Crystal & System & Functional & Remark & Desorption energy [eV] \\
\hline
otherwise adsorbate-free GaSb(110) surface & reaction Ga(CH3)2* → GaCH3* + CH3(g) (desorption of a radical) at a surface Sb atom, 1.58 nm² cell & RPBE//r²SCAN+rVV10 & not checked against measurements; includes a rearrangement of the surface & 1.87 \\
H-covered InN(0001) & reaction H* → H(g) (desorption of a radical) at a surface In atom, H on three top atoms in four, 1.30 nm² cell & HSE06-D3(BJ)//r²SCAN+rVV10 & not checked against measurements & 2.52 \\
otherwise adsorbate-free AlSb(110) surface & reaction C2H5* → C2H5(g) (desorption of a radical) at a surface Al atom, a neighbouring Sb bears nothing, 1.61 nm² cell & r²SCAN+rVV10 & not checked against measurements & 1.54 \\
otherwise adsorbate-free GaP(110) surface & reaction Cl* → Cl(g) (desorption of a radical) at a surface Ga atom, a neighbouring P bears nothing, 1.25 nm² cell & rev-vdW-DF2//r²SCAN+rVV10 & not checked against measurements & 2.50 \\